crystal, space group, case, method, remark, result
Ti₂ScAs, "Cmcm, orthorhombic", -, PBEsol, -, density of states within about 0.2 eV of the Fermi level 1.201 states/eV per atom; spin polarisation near the Fermi level 1.90 %; shear modulus (Hill average) 54.85 GPa; Young's modulus (Hill average) 141.9 GPa; largest spin moment on one atom 0.075 μB; Poisson's ratio (Hill average) 0.293
bcc Nb, -, -3% [001] uniaxial strain, r2SCAN, -, "density of states within about 0.2 eV of the Fermi level 1.483 states/eV per atom; mean Fermi velocity 5.619 10⁵ m/s; energy relative to the unstrained cell 7.114 meV/atom; uniaxial stress, positive in tension -4.055 GPa"
ReV₂S₆, "Cm, monoclinic", -, r2SCAN+D3(BJ), -, density of states within about 0.2 eV of the Fermi level 0.406 states/eV per atom; shear modulus (Hill average) 40.22 GPa; Young's modulus (Hill average) 98.35 GPa; Poisson's ratio (Hill average) 0.223
Ti₅YHfSc, "Amm2, orthorhombic", at the lattice parameters of ScHfZrTi₅, r2SCAN, -, density of states within about 0.2 eV of the Fermi level 0.831 states/eV per atom
ZrVW, Imma, "+2.4% uniaxial strain along [001], other dimensions held", r2SCAN, -, "density of states within about 0.2 eV of the Fermi level 1.258 states/eV per atom; energy relative to the unstrained cell 7.003 meV/atom; uniaxial stress, positive in tension 5.370 GPa"
CuAg, "P4/mmm, tetragonal", -, r2SCAN, -, density of states within about 0.2 eV of the Fermi level 0.268 states/eV per atom
AuTmGe, "P6₃mc, hexagonal", -, HSE06, "doubtful: the average over energy may be far from the value at the Fermi level itself, and can even change the other way", density of states within about 0.2 eV of the Fermi level 0.928 states/eV per atom; spin polarisation near the Fermi level -85.96 %
C₃Si₇, "Cm, monoclinic", -, PBEsol, -, density of states within about 0.2 eV of the Fermi level 0.148 states/eV per atom